crystal & symmetry & case & theory & result & experiment \\
\hline
Ti-Mn-Ga compound Ti$_{7}$Mn$_{8}$Ga & R3m & - & DFT (r2SCAN) & mean atomic volume 14.8 Å³/atom & - \\
barium bismuth tin fluoride (BaBiSnF$_{7}$) & P2$_{1}$/c & - & DFT (r2SCAN) & total magnetic moment per atom 0.00 μB/atom & - \\
γ-triphosphorus pentanitride & Imm2 & - & hybrid DFT (HSE06) & computed E$_{g}$ (direct) 4.82 eV & - \\
silver scandium iridium oxide (AgScIr$_{2}$O$_{6}$) & P-1 & - & DFT (r2SCAN) & calculated density 9.18 g/cm3; energy above the convex hull of competing phases 81 meV/atom; cohesive energy 5.31 eV atom⁻¹; density of states at the Fermi level 0.36 per eV per atom & - \\
zirconium titanium nitride (Zr$_{2}$TiN$_{4}$) & P2$_{1}$/m & - & DFT (r2SCAN) & total magnetic moment per atom 0.00 μB/atom & - \\
yttrium chromate(V) (YCrO$_{4}$) & I4$_{1}$/amd & bands: r2scan, kelvin: 600 & r2SCAN+DMFT on the frontier bands at 600 K, paramagnetic & PM-phase gap of the frontier-band model within DMFT 2.7 eV; frontier-band DMFT long-time local moment 1 Bohr magnetons & - \\
rock-salt barium oxide & - & - & DFT (r2SCAN) & calculated density 5.98 g/cm3; energy above the convex hull of competing phases -511 meV/atom; cohesive energy 5.20 eV atom⁻¹ & density 5.992 g/cm³, cohesive energy 5.15 eV per atom (from formation heats) \\
Cu$_{2}$Ga$_{5}$O$_{2}$N & R-3m & - & DFT (r2SCAN) & calculated density 7.09 g/cm3; energy above the convex hull of competing phases 242 meV/atom; cohesive energy 3.89 eV atom⁻¹; density of states at the Fermi level 0.14 per eV per atom & - \\
Ti2NiB2 & Cmmm & compare: mixture & DFT (LDA) & V$_{LDA}$ 10.01 Å³/atom; E$_{f}$ (LDA) -0.824 eV atom⁻¹; largest atomic magnetic moment in the local density approximation 0.00 Bohr magnetons & - \\
RbSc$_{3}$In$_{3}$(NO$_{2}$)F$_{20}$ & Pm & - & DFT (r2SCAN) & calculated density 4.01 g/cm3; energy above the convex hull of competing phases 9 meV/atom; cohesive energy 4.70 eV atom⁻¹ & - \\
Mn2Au3Sb3 & C2/m & - & r2SCAN+rVV10 & total magnetic moment per atom 0.00 μB/atom & - \\
BiSbCl$_{8}$(0 0 1) surface & P-1 & - & r2SCAN+rVV10 & VBM depth below vacuum 8.13 eV & - \\
BeGe$_{5}$Sb$_{2}$ & P-4m2 & - & DFT (r2SCAN) & modulus of rigidity 48 GPa; tensile modulus 115 GPa & - \\
cesium manganese vanadium selenide (Cs$_{2}$MnVSe$_{4}$) & P4$_{2}$22 & - & hybrid DFT (HSE06) & computed E$_{g}$ (direct) 2.04 eV & - \\
ZnFe$_{2}$GeN$_{4}$ & I2$_{1}$2$_{1}$2$_{1}$ & - & DFT (r2SCAN) & total magnetic moment per atom 0.00 μB/atom & - \\
C1b MnPtSn & - & - & DFT (r2SCAN) & magnitude of the spin polarisation of the Fermi-level density of states 26 % & - \\